First-principles data

When BaTe3 (P-421m) is calculated with r²SCAN+rVV10, the average Bader charge of Ba is 1.40 e and the average Bader charge of Te is -0.47 e.
We ran r2SCAN on YNi₂In₃ (No. 63) and found that its Y 4d partial density of states at the Fermi level per eV per Y atom is 0.64, its Ni 3d partial density of states at the Fermi level per eV per Ni atom is 0.65, its In 5s partial density of states at the Fermi level per eV per In atom is 0.052 and its In 5p partial density of states at the Fermi level per eV per In atom is 0.28.
We ran r2SCAN on Nb₁₄MoPt (No. 123) and found that its rigidity modulus is 58.8 GPa, its E-modulus is 160 GPa, its ν is 0.36, its ρ_calc is 9.41 g cm⁻³, its bulk modulus B is 191 GPa and its A^U is 0.37.
When filled skutterudite LaRu₄Sb₁₂ is calculated with r2SCAN, the V_zz(La) is 0.00 ×10²¹ V/m², the V_zz(Ru) is 5.22 ×10²¹ V/m², the ruthenium electric field gradient (EFG) asymmetry parameter is 0.00, the absolute value of the nuclear quadrupole coupling constant of ruthenium is 58.1 MHz, the highest nuclear quadrupole resonance frequency of ruthenium is 17.4 MHz and the V_zz(Sb) is -19.3 ×10²¹ V/m².